Computed values

Crystal  Space group  System  Theory  VBM depth below vacuum [eV]
scandium niobate  C2/m  (110) facet, film 11.1 angstroms in thickness  LDA  7.27
ordered In0.75Al0.25Sb  P3m1  (11-20) facet, film 4.5 angstroms in thickness  HSE06  5.48